Computed values

| crystal | symmetry | method | dNN(Zr–Zn) [Å] | dNN(Zr–Sn) [Å] |
|---|---|---|---|---|
| Zr6Zn5Sn | Immm | r2SCAN | 2.87 | 3.00 |